| formula | method | maximum C–N bond distance in the adsorbate [angstrom] | Co–C bond distance in the adsorbate [angstrom] |
|---|---|---|---|
| Co(CH3CH(CH3)NCHCNCH(CH3)CH3) adsorbed on Co/Si-terminated CoSi2(110) | rev-vdW-DF2 | 1.48 | 2.06 |